Calculated properties

| compound | symmetry | theory | theoretical energy band gap [eV] |
|---|---|---|---|
| orthorhombic KLuCoO$_3$ | Cmcm, No. 63 | HSE06 hybrid DFT | 3.54 |
| monoclinic Ga$_2$Ge$_2$O$_7$ | P2$_1$/c, No. 14 | HSE06 hybrid DFT | 4.55 |
| triclinic C$_3$H$_5$N$_3$O$_4$S | P$\bar{1}$, No. 2 | HSE06 hybrid DFT | 6.06 |
| monoclinic K$_3$AgPu$_2$S$_6$ | C2/m, No. 12 | HSE06 hybrid DFT | 1.28 |
| monoclinic LaNi$_3$Cu$_9$ | C2/m, No. 12 | r2SCAN meta-GGA | 0.00 |
| K2TeF7 | C2/c | HSE06 hybrid DFT | 1.60 |
| trigonal Cs$_3$HI$_2$ | P$\bar{3}$m1, No. 164 | HSE06 hybrid DFT | 4.04 |
| monoclinic AgBSe$_2$ | P2$_1$, No. 4 | HSE06 hybrid DFT | 1.73 |
| orthorhombic Sr$_3$V$_2$H$_2$O$_5$ | Immm, No. 71 | GW (G₀W₀@r2SCAN) | 1.75 |
| HfTiCu4Al2 | P4/mmm | r2SCAN meta-GGA | 0.00 |
| CrVO4-type titanium(III) phosphate | - | HSE06 hybrid DFT | 3.17 |
| tetragonal SrMnNiAs$_2$ | I$\bar{4}$m2, No. 119 | HSE06 hybrid DFT | 0.00 |
| K2Sr3Br8 | C2/m | r2SCAN+rVV10 | 5.09 |
| triclinic C$_{22}$H$_{18}$CuN$_2$O$_{18}$Yb$_2$ | P$\bar{1}$, No. 2 | r2SCAN+rVV10 | 0.27 |
| orthorhombic HfTi$_5$In$_7$ | Imm2, No. 44 | r2SCAN meta-GGA | 0.00 |
| monoclinic C$_4$H$_3$ClO$_4$ | P2$_1$/c, No. 14 | HSE06 hybrid DFT | 4.82 |
| rhombohedral Y$_8$SiTe$_3$S$_3$ | R$\bar{3}$m, No. 166 | r2SCAN+rVV10 | 0.00 |
| monoclinic CaYMo$_2$O$_6$ | Pm, No. 6 | HSE06 hybrid DFT | 1.36 |
| monoclinic K$_3$USn$_2$Se$_6$ | C2/m, No. 12 | HSE06 hybrid DFT | 1.26 |
| Yb4As3 | I-43d | r2SCAN meta-GGA | 0.00 |
| Tl2GaAlS4 | I-4 | HSE06 hybrid DFT | 2.84 |
| Cs4RbK3Br8 | R-3m | HSE06 hybrid DFT | 5.53 |
| tetragonal Hf$_4$AuIn | P4/mmm, No. 123 | r2SCAN meta-GGA | 0.00 |
| triclinic C$_9$H$_7$BN$_{10}$ | P$\bar{1}$, No. 2 | r2SCAN+rVV10 | 2.73 |